First-principles data

an AuMgSr2(110) slab (P4/mmm, No. 123) (thickness t = 10.8 Å) was studied in PET-OMat-S (machine-learned potential), where its surface energy per unit area equals 0.4 J/m2.

a CuHfGe2(101) slab (P4/nmm, No. 129) (thickness t = 10.4 Å) was studied in rev-vdW-DF2 (remark: doubtful: it includes the strain energy of another functional's geometry), where its surface energy per unit area equals 1.7 J/m2.